Relaxed structures from a DFT study of As on Ga's site near the interface of Al2O3 on As-terminated GaAs(001)

They can include metastable forms and reference structures, such as a clean host or a free molecule. Learned potentials proposed many of the starting structures, and made any amorphous part.

A periodic cell (Al56As57Ga47H4O78), relaxed in r2SCAN:
242
Lattice="11.3358 0 0 0 11.3358 0 -0.0883 -0.3394 31.3893" pbc="T T T"
As 3.683 3.492 0.258
As 1.137 6.531 0.273
As 7.575 7.245 0.301
As 0.888 0.382 0.365
H 0.061 5.481 0.511
As 10.33 10.006 0.547
As 4.865 10.121 0.74
As 6.565 0.578 0.91
Ga 8.527 5.145 1.4
Ga 11.159 2.487 1.591
Ga 2.695 5.201 1.663
Ga 5.484 2.749 1.767
Ga 0.035 8.064 1.817
Ga 5.958 8.153 1.854
Ga 2.77 11.023 1.881
Ga 8.571 10.94 2.061
As 4.189 6.775 3.007
As 1.28 3.851 3.147
As 6.985 4.142 3.07
As 9.828 6.651 3.086
As 4.155 1.191 3.247
As 1.408 9.525 3.248
As 9.915 1.176 3.28
As 7.133 9.547 3.451
Ga 8.347 2.651 4.455
Ga 2.686 2.523 4.618
Ga 11.248 5.313 4.569
Ga 2.816 8.124 4.635
Ga 11.305 11.003 4.628
Ga 8.568 8.052 4.654
Ga 5.588 11.062 4.67
As 4.858 6.102 5.304
As 7.077 1.146 5.988
As 9.833 3.902 6.002
As 1.369 6.688 6.02
As 1.365 1.074 6.086
As 4.151 3.881 6.09
As 7.087 6.745 6.132
As 4.208 9.589 6.054
As 9.916 9.552 6.061
Ga 11.241 2.49 7.446
Ga 8.467 11.017 7.419
Ga 5.681 2.494 7.458
Ga 8.481 5.249 7.503
Ga 2.729 5.306 7.536
Ga -0.004 8.137 7.451
Ga 5.648 8.226 7.518
Ga 2.795 10.997 7.487
As 4.217 1.114 8.869
As 9.861 1.071 8.886
As 1.305 3.883 8.915
As 7.026 3.907 8.921
As 4.199 6.768 8.886
As 9.868 6.757 8.863
As 1.381 9.555 8.885
As 7.066 9.642 8.904
Ga 2.782 2.5 10.309
Ga 8.446 2.484 10.32
Ga 11.245 5.329 10.312
Ga 5.617 5.369 10.307
Ga 2.79 8.166 10.329
Ga 8.464 8.172 10.298
Ga 11.28 10.959 10.287
Ga 5.643 11.057 10.313
As 1.371 1.036 11.68
As 4.208 3.952 11.705
As 9.807 3.95 11.732
As 1.36 6.717 11.719
As 7.063 6.752 11.733
As 4.219 9.623 11.694
As 9.855 9.568 11.738
As 7.067 1.086 11.773
Ga 11.235 2.454 13.016
Ga 5.665 2.584 13.116
Ga 11.243 8.094 13.12
Ga 5.662 8.23 13.083
Ga 2.813 11.013 13.147
Ga 2.78 5.322 13.166
Ga 8.475 10.982 13.219
Ga 8.419 5.341 13.253
As 1.34 3.775 14.436
As 9.936 1.096 14.544
As 4.239 1.199 14.486
As 4.27 6.822 14.502
As 1.364 9.501 14.465
As 7.019 9.547 14.621
As 7.011 3.903 14.695
As 9.886 6.735 14.67
Ga 11.209 5.041 15.905
Ga 2.813 8.188 15.925
Ga 0.097 10.983 15.908
Ga 5.645 11.144 15.905
Ga 2.779 2.503 15.994
Ga 5.467 5.323 16.033
Ga 8.517 2.438 16.082
Ga 8.522 8.23 16.128
As 1.896 6.075 17.011
As 9.566 10.15 17.149
As 3.692 10.206 17.157
As 1.838 0.617 17.4
As 3.677 4.354 17.442
As 7.027 1.03 17.543
As 10.117 3.588 17.498
As 7.044 6.688 17.506
H 5.929 2.116 17.716
H 1.404 6.305 18.426
Al 8.698 5.21 18.59
Al 10.041 9.839 19.415
Al 4.247 10.258 19.504
O 9.744 6.11 19.686
Al 6.402 7.393 19.726
O 10.908 8.327 19.954
O 5.074 8.729 20.017
O 5.316 0.284 20.093
O 8.41 10.129 20.119
O 8.188 4.339 20.153
O 2.243 7.49 20.23
O 2.579 10.309 20.175
Al 7.272 0.124 20.292
O 2.733 1.984 20.261
Al 1.482 0.568 20.405
O 5.484 3.245 20.417
O 5.136 6.254 20.449
Al 1.197 9.07 20.392
O 0.066 10.651 20.41
O 8.261 1.6 20.558
Al 4.448 1.792 20.572
O 0.264 1.961 20.601
O 0.362 4.627 20.616
Al 3.949 7.547 20.705
Al 7.25 3.066 20.813
O 2.85 4.68 20.806
Al 1.554 5.908 20.78
O 7.756 7.741 20.791
Al 1.54 3.264 20.937
Al 9.895 4.755 20.921
Al 9.604 7.418 20.916
Al 4.601 4.695 21.132
Al 9.991 1.658 21.282
Al 7.882 9.235 21.861
O 9.701 3.267 22.064
O 9.617 8.902 22.146
O 7.214 10.918 22.118
O 9.749 6.053 22.169
O 1.074 9.05 22.168
O 1.777 0.615 22.278
O 4.407 1.694 22.342
O 3.774 7.71 22.44
Al 10.945 10.124 22.386
O 10.151 0.403 22.496
O 1.332 6.363 22.502
O 7.018 2.9 22.591
O 4.861 4.531 22.847
O 1.49 3.437 22.883
O 4.16 10.238 22.934
Al 3.411 0.381 23.011
Al 2.08 7.905 23.017
O 6.692 8.518 23.161
Al 4.95 8.803 23.263
Al 5.458 2.594 23.445
Al 8.578 3.058 23.417
Al 1.355 1.793 23.572
Al 7.527 0.221 23.75
Al 1.319 5.053 23.696
Al 9.546 5.932 23.895
O 8.648 1.546 24.235
O 11.223 10.334 24.188
O 6.026 0.934 24.365
O 8.501 4.508 24.363
Al 10.061 0.409 24.54
O 2.756 1.12 24.49
O 8.76 7.389 24.451
O -0.022 1.801 24.615
Al 4.613 5.053 24.58
O 11.11 5.366 24.643
O 2.772 5.604 24.577
O 8.67 10.409 24.557
O 2.072 8.479 24.672
Al 6.751 7.659 24.814
O 4.95 3.313 24.941
O 4.937 8.232 24.933
O 6.296 5.927 25.017
Al 9.126 8.883 25.337
Al 0.792 9.518 25.399
Al 7.511 4.888 25.836
Al 3.5 8.997 25.806
O 4.267 10.588 25.945
Al 5.63 0.359 25.999
Al 2.874 0.542 26.18
O 7.579 8.515 26.259
O 10.741 8.74 26.284
Al -0.001 1.979 26.403
Al 2.746 6.028 26.367
O 1.926 10.345 26.396
O 10.317 0.503 26.494
O 4.161 5.034 26.48
Al 10.833 5.12 26.479
O 9.002 5.622 26.602
Al 4.739 3.379 26.718
O 4.478 1.51 26.835
O 1.735 1.878 26.8
O 7.006 0.05 26.932
O 6.565 3.821 26.95
O 10.624 3.465 26.958
O 1.152 5.608 26.95
O 3.182 7.675 26.963
Al 7.717 8.392 27.985
Al 11.126 8.669 28.103
Al 10.346 0.302 28.265
O 3.757 3.143 28.417
Al 8.847 5.655 28.385
Al 1.769 2.365 28.546
O 7.427 6.727 28.481
Al 6.958 0.128 28.649
O 9.415 8.588 28.611
Al 4.461 1.386 28.746
O 11.237 1.759 28.684
Al 6.825 3.565 28.726
O 10.568 5.513 28.65
O 1.056 7.611 28.677
O 0.206 10.326 28.654
Al 2.978 7.699 28.757
O 8.491 4.022 28.866
Al 1.063 5.732 28.888
O 5.156 -0.25 28.994
O 2.678 0.877 29.05
O 6.248 1.924 28.987
Al 10.57 3.523 29.047
O 8.822 0.001 29.106
O 1.087 3.891 29.126
O 2.924 5.891 29.071
O 7.12 9.524 29.222
O 4.856 7.78 29.286
O 5.669 4.849 29.38
O 2.959 9.421 29.365
Al 1.764 10.735 29.539
Al 3.914 4.481 29.632
Al 6.118 6.557 29.738
Al 4.772 9.536 29.737
Al 8.812 9.717 29.952
H 6.886 0.358 30.844
As 9.576 3.096 31.38

A periodic cell (Al56As57Ga47H4O78), relaxed in r2SCAN:
242
Lattice="11.3358 0 0 0 11.3358 0 -0.0883 -0.3394 31.3893" pbc="T T T"
As 9.64 3.467 0.024
As 1.049 6.526 0.225
As 3.638 3.538 0.258
As 7.55 7.316 0.296
As 0.875 0.41 0.377
H 11.287 5.495 0.443
As 10.315 10.042 0.555
As 4.864 10.19 0.721
As 6.579 0.631 0.901
Ga 8.607 5.294 1.37
Ga 11.162 2.523 1.624
Ga 2.642 5.282 1.632
Ga 5.383 2.694 1.749
Ga 0.031 8.083 1.798
Ga 5.887 8.21 1.826
Ga 2.761 11.023 1.884
Ga 8.564 10.962 2.084
As 4.116 6.87 2.881
As 7.151 3.926 2.957
As 9.847 6.683 3.122
As 1.319 3.859 3.155
As 1.428 9.5 3.247
As 4.133 1.176 3.286
As 9.934 1.171 3.303
As 7.131 9.534 3.44
As 5.61 5.351 4.499
Ga 8.42 2.567 4.603
Ga 11.274 5.298 4.568
Ga 2.855 8.087 4.6
Ga -0.009 10.975 4.628
Ga 2.708 2.538 4.69
Ga 8.549 8.051 4.71
Ga 5.605 11.037 4.666
As 7.05 1.111 6.042
As 9.865 3.924 6.046
As 1.406 6.681 6.005
As 4.214 9.553 6.038
As 1.369 1.048 6.087
As 4.181 3.885 6.122
As 7.084 6.704 6.133
As 9.935 9.546 6.063
Ga 0.019 8.121 7.448
Ga 8.48 10.983 7.444
Ga 5.633 2.48 7.493
Ga 11.271 2.471 7.467
Ga 2.78 5.32 7.51
Ga 8.488 5.282 7.532
Ga 5.631 8.163 7.479
Ga 2.805 10.968 7.488
As 4.231 1.055 8.897
As 9.873 1.056 8.896
As 1.359 3.879 8.896
As 7.041 3.886 8.917
As 4.215 6.749 8.898
As 9.915 6.737 8.883
As 1.394 9.533 8.891
As 7.064 9.574 8.879
Ga 2.803 2.472 10.307
Ga 8.457 2.469 10.328
Ga 5.641 5.339 10.31
Ga 11.288 5.301 10.315
Ga 2.804 8.147 10.338
Ga 8.484 8.144 10.295
Ga 11.293 10.94 10.292
Ga 5.663 10.999 10.316
As 1.384 1.019 11.685
As 4.224 3.928 11.707
As 9.831 3.932 11.731
As 1.382 6.694 11.731
As 7.081 6.728 11.736
As 9.865 9.548 11.74
As 4.233 9.592 11.711
As 7.081 1.054 11.768
Ga 11.248 2.435 13.02
Ga 5.682 2.557 13.113
Ga 11.256 8.073 13.122
Ga 5.679 8.2 13.092
Ga 2.801 5.299 13.173
Ga 2.826 10.994 13.151
Ga 8.489 10.966 13.222
Ga 8.438 5.318 13.253
As 1.354 3.756 14.44
As 9.948 1.08 14.549
As 4.254 1.179 14.489
As 4.286 6.798 14.512
As 1.374 9.481 14.47
As 7.032 9.529 14.622
As 7.026 3.879 14.694
As 9.901 6.716 14.674
Ga 11.224 5.023 15.911
Ga 2.825 8.167 15.929
Ga 0.106 10.966 15.91
Ga 5.656 11.123 15.908
Ga 2.794 2.486 15.995
Ga 5.481 5.298 16.036
Ga 8.531 2.422 16.087
Ga 8.532 8.212 16.128
As 1.913 6.052 17.018
As 9.572 10.135 17.147
As 3.698 10.19 17.159
As 1.847 0.603 17.399
As 3.694 4.331 17.448
As 7.038 1.011 17.546
As 10.122 3.58 17.508
As 7.046 6.682 17.506
H 5.94 2.097 17.721
H 1.422 6.28 18.435
Al 8.702 5.211 18.589
Al 10.046 9.84 19.413
Al 4.25 10.261 19.504
O 9.745 6.116 19.684
Al 6.406 7.395 19.724
O 10.913 8.329 19.957
O 5.08 8.734 20.021
O 5.314 0.29 20.09
O 8.417 10.136 20.119
O 8.188 4.347 20.153
O 2.248 7.498 20.228
O 2.583 10.314 20.177
Al 7.275 0.131 20.276
O 2.732 1.992 20.256
Al 1.484 0.574 20.399
O 5.483 3.249 20.412
O 5.138 6.258 20.448
Al 1.202 9.076 20.391
O 0.069 10.655 20.409
O 8.262 1.607 20.552
Al 4.447 1.797 20.567
O 0.265 1.966 20.597
O 0.362 4.634 20.613
Al 3.953 7.553 20.705
Al 7.249 3.072 20.807
O 2.849 4.688 20.8
Al 1.554 5.916 20.773
O 7.759 7.747 20.789
Al 1.54 3.271 20.93
Al 9.895 4.762 20.919
Al 9.605 7.423 20.915
Al 4.599 4.699 21.124
Al 9.991 1.666 21.276
Al 7.884 9.245 21.854
O 9.703 3.273 22.06
O 9.619 8.909 22.145
O 7.211 10.928 22.11
O 9.751 6.059 22.168
O 1.076 9.059 22.167
O 1.777 0.622 22.274
O 4.403 1.704 22.338
O 3.776 7.717 22.44
Al 10.947 10.132 22.38
O 10.15 0.411 22.49
O 1.332 6.372 22.497
O 7.015 2.91 22.584
O 4.857 4.532 22.842
O 1.489 3.448 22.878
O 4.155 10.247 22.939
Al 3.41 0.392 23.011
Al 2.081 7.913 23.015
O 6.693 8.53 23.158
Al 4.951 8.813 23.259
Al 5.452 2.613 23.436
Al 8.576 3.068 23.409
Al 1.353 1.804 23.561
Al 7.519 0.232 23.742
Al 1.317 5.063 23.691
Al 9.546 5.941 23.893
O 8.643 1.555 24.227
O 11.22 10.344 24.183
O 6.019 0.946 24.358
O 8.498 4.517 24.356
O 8.759 7.399 24.449
Al 10.055 0.418 24.524
O 2.749 1.135 24.488
O -0.028 1.814 24.599
Al 4.61 5.066 24.575
O 11.109 5.376 24.643
O 2.77 5.616 24.572
O 8.666 10.422 24.55
O 2.071 8.488 24.67
Al 6.751 7.672 24.81
O 4.955 3.328 24.939
O 4.938 8.246 24.931
O 6.292 5.939 25.008
Al 9.125 8.896 25.33
Al 0.791 9.528 25.393
Al 7.505 4.898 25.825
Al 3.5 9.009 25.801
O 4.261 10.603 25.944
Al 5.623 0.375 25.993
Al 2.866 0.555 26.178
O 7.579 8.53 26.255
O 10.737 8.756 26.28
Al -0.008 1.996 26.379
Al 2.743 6.043 26.362
O 1.919 10.358 26.393
O 10.314 0.524 26.491
O 4.159 5.051 26.476
Al 10.832 5.134 26.483
O 8.993 5.63 26.593
Al 4.736 3.396 26.715
O 4.469 1.525 26.829
O 1.719 1.886 26.805
O 7.002 0.07 26.924
O 6.563 3.839 26.95
O 10.622 3.476 26.956
O 1.153 5.62 26.951
O 3.182 7.689 26.959
Al 7.716 8.416 27.982
Al 11.124 8.692 28.098
Al 10.341 0.325 28.261
O 3.763 3.165 28.412
Al 8.838 5.67 28.371
O 7.424 6.749 28.476
Al 6.952 0.147 28.641
Al 1.74 2.374 28.552
O 10.559 5.529 28.63
O 9.414 8.611 28.609
Al 4.453 1.408 28.738
O 11.22 1.778 28.711
Al 6.822 3.583 28.724
O 1.052 7.632 28.666
O 0.201 10.349 28.656
Al 2.971 7.719 28.752
O 8.49 4.037 28.868
Al 1.055 5.753 28.894
O 5.15 -0.228 28.981
O 6.244 1.943 28.982
Al 10.555 3.541 29.044
O 8.816 0.027 29.103
O 2.669 0.9 29.057
O 1.073 3.908 29.13
O 2.92 5.912 29.078
O 7.12 9.549 29.219
O 4.853 7.805 29.28
O 5.67 4.87 29.384
O 2.949 9.442 29.361
Al 1.756 10.757 29.547
Al 3.913 4.502 29.623
Al 6.113 6.581 29.729
Al 4.76 9.562 29.728
Al 8.812 9.742 29.947
H 6.912 0.475 30.845

A periodic cell (Al56As57Ga47H4O78, charge +1, net moment 1 μB), relaxed in r2SCAN:
242
Lattice="11.3358 0 0 0 11.3358 0 -0.0883 -0.3394 31.3893" pbc="T T T"
As 9.609 3.48 0.07
As 3.594 3.53 0.246
As 1.102 6.55 0.252
As 7.553 7.359 0.281
As 0.877 0.41 0.376
H 0.032 5.495 0.492
As 10.318 10.033 0.549
As 4.862 10.182 0.722
As 6.572 0.621 0.92
Ga 8.616 5.362 1.35
Ga 11.164 2.514 1.622
Ga 5.33 2.69 1.727
Ga 2.681 5.275 1.662
Ga 0.042 8.089 1.803
Ga 5.899 8.199 1.847
Ga 2.764 11.028 1.877
Ga 8.579 10.95 2.077
As 7.099 3.968 2.927
As 4.178 6.801 2.95
As 1.309 3.863 3.144
As 9.862 6.685 3.122
As 1.475 9.473 3.244
As 9.969 1.14 3.299
As 4.136 1.166 3.286
As 7.136 9.545 3.44
Ga 2.689 2.527 4.641
Ga 8.444 2.548 4.593
Ga 11.275 5.29 4.576
Ga 2.891 8.056 4.646
Ga 0.029 10.954 4.648
Ga 8.57 8.066 4.673
Ga 5.616 11.04 4.678
As 6.357 4.598 5.248
As 7.049 1.119 6.046
As 1.385 6.699 6.011
As 4.201 9.58 6.046
As 1.378 1.066 6.099
As 4.142 3.908 6.093
As 9.855 3.94 6.05
As 7.075 6.773 6.135
As 9.937 9.545 6.07
Ga 8.48 10.993 7.447
Ga 5.605 2.475 7.512
Ga 11.265 2.488 7.471
Ga 2.768 5.379 7.521
Ga 0.019 8.139 7.468
Ga 5.582 8.202 7.508
Ga 2.798 10.982 7.508
Ga 8.506 5.337 7.56
As 4.228 1.046 8.92
As 9.876 1.062 8.893
As 1.385 3.877 8.884
As 7.042 3.9 8.902
As 4.218 6.757 8.92
As 9.946 6.755 8.915
As 1.396 9.544 8.902
As 7.08 9.568 8.879
Ga 2.81 2.475 10.327
Ga 8.459 2.479 10.323
Ga -0.02 5.3 10.325
Ga 5.655 5.336 10.323
Ga 8.493 8.146 10.318
Ga 5.676 10.995 10.328
Ga 11.293 10.95 10.304
Ga 2.802 8.158 10.356
As 1.384 1.025 11.689
As 4.228 3.935 11.712
As 9.839 3.935 11.722
As 1.391 6.7 11.74
As 7.085 6.732 11.741
As 4.239 9.596 11.715
As 9.869 9.559 11.747
As 7.089 1.061 11.763
Ga 11.248 2.44 13.026
Ga 5.687 2.56 13.116
Ga 11.258 8.078 13.129
Ga 5.683 8.206 13.1
Ga 2.808 5.305 13.185
Ga 2.831 11 13.157
Ga 8.492 10.973 13.231
Ga 8.448 5.322 13.256
As 1.357 3.761 14.439
As 4.257 1.185 14.487
As 4.292 6.803 14.514
As 1.38 9.484 14.466
As 9.952 1.084 14.551
As 7.035 9.535 14.623
As 7.034 3.882 14.689
As 9.903 6.721 14.674
Ga 11.227 5.027 15.911
Ga 2.829 8.172 15.931
Ga 0.111 10.965 15.909
Ga 5.658 11.129 15.908
Ga 2.795 2.488 15.995
Ga 5.489 5.303 16.035
Ga 8.532 2.423 16.088
Ga 8.536 8.218 16.132
As 1.915 6.057 17.012
As 9.571 10.145 17.142
As 3.703 10.194 17.154
As 1.85 0.605 17.393
As 3.697 4.335 17.441
As 7.033 1.022 17.542
As 10.127 3.579 17.502
As 7.049 6.684 17.499
H 5.937 2.11 17.709
H 1.425 6.289 18.427
Al 8.701 5.207 18.58
Al 10.041 9.841 19.409
Al 4.247 10.258 19.501
O 9.744 6.112 19.673
Al 6.401 7.391 19.72
O 10.908 8.329 19.947
O 5.075 8.73 20.015
O 5.313 0.287 20.087
O 8.186 4.34 20.141
O 8.411 10.133 20.113
O 2.243 7.495 20.221
O 2.579 10.311 20.169
Al 7.269 0.126 20.281
O 2.728 1.986 20.251
Al 1.481 0.569 20.399
O 5.478 3.245 20.409
O 5.135 6.254 20.442
Al 1.198 9.072 20.384
O 0.064 10.653 20.405
O 8.256 1.602 20.551
Al 4.443 1.792 20.564
O 0.261 1.961 20.594
O 0.359 4.63 20.606
Al 3.948 7.548 20.698
Al 7.244 3.069 20.801
O 2.846 4.684 20.792
Al 1.55 5.913 20.765
O 7.755 7.743 20.782
Al 1.537 3.267 20.92
Al 9.892 4.756 20.907
Al 9.601 7.42 20.903
Al 4.595 4.695 21.12
Al 9.986 1.661 21.271
Al 7.88 9.238 21.849
O 9.698 3.27 22.055
O 9.615 8.903 22.14
O 7.205 10.919 22.108
O 9.746 6.056 22.154
O 1.072 9.056 22.161
O 1.774 0.614 22.271
O 4.397 1.699 22.336
O 3.772 7.712 22.433
Al 10.943 10.125 22.373
O 10.146 0.406 22.488
O 1.33 6.37 22.488
O 7.009 2.91 22.58
O 4.848 4.528 22.84
O 1.488 3.44 22.868
Al 3.406 0.387 23.012
Al 2.078 7.912 23.008
O 4.147 10.24 22.952
O 6.69 8.521 23.154
Al 4.948 8.805 23.254
Al 5.446 2.612 23.43
Al 8.57 3.063 23.403
Al 1.346 1.797 23.551
Al 7.51 0.226 23.738
Al 1.318 5.055 23.672
Al 9.54 5.935 23.874
O 8.635 1.551 24.222
O 11.211 10.337 24.18
O 6.01 0.938 24.354
O 8.5 4.511 24.357
O 8.758 7.387 24.447
Al 10.046 0.411 24.509
O 2.739 1.13 24.489
O 8.659 10.417 24.548
O -0.036 1.808 24.59
Al 4.606 5.061 24.572
O 11.106 5.361 24.621
O 2.761 5.606 24.571
O 2.067 8.484 24.667
Al 6.748 7.663 24.803
O 4.958 3.325 24.939
O 4.935 8.234 24.927
O 6.291 5.931 25.01
Al 9.123 8.89 25.321
Al 0.785 9.524 25.39
Al 7.507 4.893 25.823
Al 3.498 8.993 25.792
O 4.247 10.591 25.948
Al 5.61 0.363 25.984
Al 2.851 0.544 26.175
O 7.576 8.52 26.248
O 10.731 8.751 26.279
Al -0.019 1.99 26.361
Al 10.827 5.113 26.437
Al 2.729 6.034 26.356
O 1.9 10.355 26.402
O 10.303 0.526 26.499
O 4.147 5.042 26.477
O 9.007 5.617 26.599
Al 4.733 3.389 26.71
O 4.459 1.517 26.826
O 1.699 1.871 26.817
O 6.988 0.057 26.918
O 1.129 5.617 26.948
O 10.627 3.469 26.96
O 6.561 3.841 26.955
O 3.169 7.68 26.957
Al 7.712 8.402 27.972
Al 11.117 8.69 28.092
Al 10.326 0.325 28.267
O 3.771 3.157 28.412
Al 8.843 5.656 28.375
O 7.426 6.733 28.474
Al 6.944 0.141 28.631
Al 1.708 2.357 28.561
O 9.406 8.603 28.609
Al 4.446 1.401 28.726
Al 6.82 3.572 28.723
O 10.549 5.511 28.697
O 1.04 7.624 28.672
Al 2.959 7.71 28.749
O 0.189 10.346 28.664
O 11.19 1.778 28.752
O 8.495 4.016 28.871
Al 1.044 5.74 28.875
O 5.144 -0.233 28.988
O 6.243 1.932 28.983
Al 10.537 3.546 29.046
O 8.799 0.013 29.111
O 2.661 0.897 29.064
O 1.065 3.9 29.141
O 2.907 5.902 29.07
O 7.102 9.529 29.214
O 4.844 7.789 29.284
O 5.67 4.86 29.402
O 2.948 9.431 29.369
Al 1.754 10.747 29.534
Al 3.906 4.496 29.609
Al 6.111 6.573 29.719
Al 4.768 9.548 29.717
Al 8.796 9.722 29.943
H 6.865 0.459 30.857

A periodic cell (Al56As57Ga47H4O78, charge +2), relaxed in r2SCAN:
242
Lattice="11.3358 0 0 0 11.3358 0 -0.0883 -0.3394 31.3893" pbc="T T T"
As 3.648 3.567 0.277
As 1.087 6.502 0.3
As 7.504 7.484 0.304
As 0.832 0.473 0.385
As 9.069 3.393 0.637
H 0.021 5.471 0.627
As 10.322 10.056 0.564
As 4.789 10.127 0.748
As 6.531 0.521 0.919
Ga 8.597 5.647 1.484
Ga 5.407 2.653 1.687
Ga 2.687 5.245 1.734
Ga 11.036 2.489 1.815
Ga 0.061 8.127 1.823
Ga 5.856 8.203 1.94
Ga 2.729 11.095 1.899
Ga 8.55 10.905 2.107
As 7.446 3.733 2.619
As 1.265 3.865 3.189
As 4.213 6.722 3.171
As 9.874 6.803 3.221
As 4.138 1.227 3.29
As 1.484 9.498 3.265
As 9.937 1.028 3.413
As 7.095 9.557 3.504
Ga 8.46 2.525 4.606
As 5.648 5.217 4.579
Ga 11.247 5.317 4.62
Ga 2.68 2.555 4.695
Ga 2.841 8.105 4.717
Ga 0.039 10.892 4.719
Ga 5.568 11.079 4.7
Ga 8.492 8.088 4.783
As 7.008 1.172 6.045
As 1.353 1.079 6.12
As 9.817 3.946 6.053
As 4.11 4.011 6.114
As 1.336 6.728 6.055
As 6.937 6.711 6.119
As 4.177 9.619 6.085
As 9.885 9.562 6.138
Ga 11.231 2.502 7.489
Ga 5.599 2.559 7.489
Ga 8.406 5.29 7.527
Ga 11.296 8.147 7.523
Ga 5.555 8.215 7.529
Ga 2.766 11.012 7.545
Ga 8.434 11.045 7.478
Ga 2.708 5.401 7.572
As 4.2 1.122 8.893
As 9.842 1.092 8.916
As 1.322 3.904 8.91
As 6.997 3.916 8.942
As 9.836 6.748 8.885
As 4.172 6.79 8.941
As 1.358 9.565 8.922
As 7.034 9.605 8.887
Ga 2.77 2.509 10.335
Ga 11.233 5.323 10.325
Ga 5.605 5.374 10.343
Ga 8.441 8.17 10.32
Ga 5.631 11.046 10.318
Ga 11.258 10.97 10.322
Ga 8.425 2.497 10.352
Ga 2.761 8.186 10.381
As 1.355 1.048 11.693
As 4.191 3.959 11.72
As 9.795 3.958 11.743
As 1.336 6.716 11.731
As 4.205 9.637 11.713
As 9.832 9.57 11.746
As 7.05 1.078 11.774
As 7.045 6.76 11.753
Ga 11.219 2.462 13.03
Ga 5.653 2.583 13.122
Ga 11.224 8.097 13.132
Ga 5.644 8.239 13.101
Ga 2.763 5.327 13.182
Ga 2.8 11.027 13.166
Ga 8.459 10.985 13.231
Ga 8.408 5.347 13.27
As 1.333 3.775 14.44
As 9.925 1.095 14.542
As 4.23 1.207 14.496
As 4.253 6.824 14.506
As 1.353 9.501 14.464
As 7.009 9.55 14.626
As 7.002 3.898 14.694
As 9.879 6.736 14.676
Ga 11.204 5.039 15.907
Ga 2.798 8.188 15.931
Ga 0.088 10.983 15.905
Ga 5.637 11.146 15.905
Ga 2.77 2.508 16.006
Ga 5.456 5.321 16.028
Ga 8.511 2.433 16.081
Ga 8.517 8.232 16.128
As 1.883 6.075 17.014
As 3.686 10.206 17.142
As 9.55 10.162 17.133
As 1.83 0.614 17.397
As 3.67 4.36 17.444
As 7.021 1.031 17.538
As 10.124 3.569 17.488
As 7.045 6.681 17.48
H 5.923 2.116 17.719
H 1.379 6.296 18.428
Al 8.706 5.206 18.552
Al 10.069 9.844 19.385
Al 4.272 10.254 19.478
O 9.767 6.111 19.628
Al 6.427 7.389 19.699
O 10.94 8.33 19.917
O 5.105 8.73 19.996
O 5.337 0.277 20.077
O 8.21 4.342 20.124
O 8.442 10.132 20.104
O 2.763 1.984 20.237
O 2.282 7.5 20.198
O 2.61 10.31 20.16
Al 7.295 0.124 20.255
Al 1.514 0.565 20.375
O 5.51 3.241 20.395
O 5.168 6.25 20.436
Al 1.23 9.071 20.36
O 0.091 10.651 20.392
O 8.289 1.596 20.537
Al 4.476 1.787 20.548
O 0.297 1.956 20.583
O 0.393 4.63 20.577
Al 1.587 5.914 20.723
Al 3.983 7.546 20.68
Al 7.277 3.064 20.778
O 2.879 4.681 20.776
O 7.782 7.741 20.757
Al 1.571 3.266 20.89
Al 9.924 4.751 20.861
Al 9.627 7.418 20.857
Al 4.627 4.689 21.104
Al 10.02 1.654 21.252
Al 7.912 9.236 21.822
O 9.737 3.268 22.029
O 9.778 6.055 22.104
O 9.643 8.891 22.115
O 1.105 9.053 22.139
O 7.228 10.913 22.091
O 1.818 0.606 22.257
O 4.441 1.69 22.324
Al 10.969 10.11 22.342
O 3.814 7.711 22.418
O 10.18 0.396 22.474
O 1.385 6.372 22.454
O 7.048 2.911 22.561
O 1.526 3.438 22.846
O 4.874 4.505 22.83
Al 3.447 0.385 22.998
Al 2.118 7.918 22.979
O 4.162 10.226 23.001
O 6.728 8.512 23.143
Al 4.988 8.795 23.245
Al 5.489 2.614 23.412
Al 8.61 3.061 23.375
Al 1.394 1.795 23.521
Al 1.38 5.058 23.625
Al 7.538 0.224 23.715
Al 9.573 5.945 23.813
O 8.672 1.549 24.2
O 11.216 10.292 24.162
O 6.044 0.932 24.348
O 8.554 4.513 24.335
O 8.802 7.38 24.434
Al 10.075 0.394 24.465
O 2.789 1.146 24.478
O 8.677 10.413 24.534
O 0.017 1.769 24.564
Al 4.658 5.052 24.556
O 11.154 5.394 24.556
O 2.813 5.585 24.557
O 2.101 8.458 24.652
Al 6.789 7.662 24.792
O 5.077 3.336 24.945
O 4.977 8.229 24.925
O 6.332 5.928 25.005
Al 9.168 8.89 25.297
Al 0.817 9.499 25.364
Al 7.556 4.889 25.796
Al 3.534 8.992 25.775
Al 5.655 0.361 25.977
O 4.285 10.593 25.97
Al 2.893 0.529 26.152
O 7.63 8.499 26.246
Al 0.041 1.942 26.325
Al 10.884 5.16 26.331
Al 2.774 6.03 26.33
O 10.77 8.735 26.279
O 1.932 10.346 26.364
O 10.331 0.509 26.475
O 4.182 5.021 26.484
O 9.056 5.601 26.595
Al 4.817 3.389 26.708
O 4.515 1.53 26.835
O 1.745 1.849 26.823
O 10.703 3.489 26.821
O 7.023 0.054 26.924
O 1.165 5.631 26.924
O 3.203 7.673 26.95
O 6.65 3.853 26.988
Al 7.768 8.375 27.965
Al 11.158 8.692 28.087
Al 10.33 0.314 28.244
O 3.77 3.143 28.444
Al 8.895 5.63 28.368
Al 1.854 2.394 28.54
O 7.489 6.702 28.503
Al 6.976 0.099 28.635
O 9.454 8.583 28.621
Al 4.496 1.381 28.732
O 11.13 1.812 28.695
Al 6.925 3.534 28.747
Al 10.603 3.55 28.677
O 10.596 5.485 28.676
O 1.07 7.612 28.68
Al 2.987 7.702 28.739
O 0.218 10.357 28.657
O 8.657 3.93 28.88
Al 1.082 5.738 28.869
O 5.176 -0.254 29.008
O 6.287 1.918 28.996
O 8.822 -0.005 29.118
O 2.699 0.892 29.084
O 1.062 3.881 29.084
O 2.937 5.888 29.09
O 7.14 9.501 29.195
O 4.868 7.776 29.279
O 5.75 4.834 29.413
O 2.957 9.425 29.37
Al 3.971 4.497 29.632
Al 1.77 10.754 29.551
Al 6.143 6.569 29.722
Al 4.768 9.531 29.733
Al 8.822 9.701 29.95
H 6.856 0.283 30.856
